Computed values

formula	space group	functional	remark	energy of mixing from ScInO3 and ScGaO3 in the R-3 structure [meV/atom]
rhombohedral Sc₂InGaO₆	R-3, rhombohedral	HSE06	doubtful: it includes the strain energy of another functional's geometry	2.302